First-principles data

## Mg₂HgS₃ (Fdd2, orthorhombic)
r2SCAN meta-GGA results
electronic permittivity: 4.86

## copper(II) chromate (CuCrO₄) (Cmcm, orthorhombic)
HSE06, on the structure from r2SCAN+U results
electronic permittivity: 4.37

## Sc₂TiO₅ (Cmcm, orthorhombic)
r2SCAN meta-GGA results
electronic permittivity: 4.44
lowest optical vibration: 102 cm⁻¹
highest vibration at Γ, with the longitudinal shift: 861 cm⁻¹
polar coupling factor 1/ε∞ − 1/ε0: 0.1784

## Cu₂Ga₂Te₃Se (C2, monoclinic)
HSEsol results
electronic permittivity: 9.32
lowest optical vibration at Γ: 61 cm⁻¹
highest vibration at Γ, with the longitudinal shift: 248 cm⁻¹